DFT (r2SCAN) gives WMoS3O [Imma, #74] a mean atomic volume of 16.5 A^3/atom.